First-principles data

## RbNaReH$_{9}$ (space group Pnma, no. 62)
r2SCAN results
electrons per atom (filled shells, Rb 4p): 6.0
band centre from the valence band top (filled shells, Rb 4p): -8.38 eV
electrons per atom (filled shells, Re 5d): 6.1
band centre from the valence band top (filled shells, Re 5d): -1.17 eV
electrons per atom (filled shells, H 1s): 1.2
band centre from the valence band top (filled shells, H 1s): -1.19 eV

## Ba2Au3Bi (space group Fmmm)
r2SCAN results
electrons per atom (filled shells, Ba 5p): 6.0
band centre from the Fermi level (filled shells, Ba 5p): -13.98 eV
electrons per atom (filled shells, Au 5d): 9.8
band centre from the Fermi level (filled shells, Au 5d): -4.30 eV
electrons per atom (filled shells, Bi 6s): 1.9
band centre from the Fermi level (filled shells, Bi 6s): -10.87 eV

## BiSn$_{4}$Se$_{7}$ (space group Cm, no. 8)
r2SCAN+rVV10 results
electrons per atom (filled shells, Se 4p): 4.5
band centre from the Fermi level (filled shells, Se 4p): -3.03 eV

## Fe$_{3}$NiPd$_{12}$ (space group P4/mmm, no. 123)
r2SCAN results
electrons per atom (filled shells, Fe 3d): 6.3
band centre from the Fermi level (filled shells, Fe 3d): -4.07 eV
electrons per atom (filled shells, Ni 3d): 8.6
band centre from the Fermi level (filled shells, Ni 3d): -2.39 eV
electrons per atom (filled shells, Pd 4d): 9.3
band centre from the Fermi level (filled shells, Pd 4d): -2.94 eV